Computed values

compound & symmetry & case & functional & remark & result & lab value \\
\hline
Ni$_2$PdSc & P4/mmm, #123 & Cu$_{Pd}$, 1 out of 8 & PBEsol & doubtful & net magnetic moment of the simulation cell (spin only) 2.674 Bohr magnetons & - \\
FeNb$_8$ & Fmmm, #69 & (001) slab, d$_{slab}$ = 6.8 Å & PBEsol+SOC & - & computed E$_{gap}$ 0.00 eV & - \\
ordered inverse spinel TiZn$_2$O$_4$ & - & Se$_{O}$ (next to 1 Ti and 3 Zn), 1 out of 16 & HSE06 & - & computed widest band gap in the vicinity of the Fermi level 2.905 eV; computed energy gap between occupied and unoccupied states 2.905 eV & undoped TiZn2O4 (cubic inverse spinel, Fd-3m): optical gap = 3.56 eV (direct Tauc plot, phase assigned within multiphase powder, diffuse reflectance Tauc plot) \\
Zn$_3$Zr$_3$N & Fd$\bar{3}$m, #227 & Au$_{Zn}$ (12-fold site), 1 out of 12 & OFR2 & doubtful: it includes the strain energy of another functional's geometry & energy of substitution -0.46 eV & - \\
Fe$_4$Mn & Fmmm, #69 & (010) slab, d$_{slab}$ = 5.9 Å & AM05 & doubtful & computed E$_{gap}$ 0.00 eV & - \\
Ti2Sn & P63/mmc & Nb substituting for Ti (14-fold site), 1 in 24 & PBEsol & - & energy of substitution 0.17 eV & - \\
Ga$_4$RhSc$_5$ & P4/mmm, #123 & (110) slab, d$_{slab}$ = 4.7 Å & r²SCAN+SOC & - & computed E$_{gap}$ 0.00 eV & - \\
Ga$_2$Ti$_6$P & P$\bar{6}$2m, #189 & - & MS-B86bl & - & density of electronic states g(E) within roughly 0.4 eV on either side of the Fermi level 0.904 states/eV per atom & - \\
AlGa$_5$PSb$_5$ & P1, #1 & Sn$_{Sb}$ (site 5 of 5), 1 out of 10 & r2SCAN & - & energy of substitution 1.05 eV & - \\
Ni3Sb & Pm-3m & (111) surface, 6.4 Å film & PBEsol & - & WF 4.65 eV & - \\
Bi$_2$Sn$_2$Ca & R$\bar{3}$m, #166 & (10$\bar{1}$1) slab, d$_{slab}$ = 3.9 Å & SOGGA & doubtful: it includes the strain energy of another functional's geometry & surface formation energy 0.64 J m⁻² & - \\
Al$_2$InSb$_3$ & Cc, #9 & (010) slab, d$_{slab}$ = 20.0 Å & HISS+SOC & - & IP 5.14 eV & - \\